K₂Mg₂Si₂O₇ (P3̄1m) | PBE0 | theoretical bandgap: 7.78 eV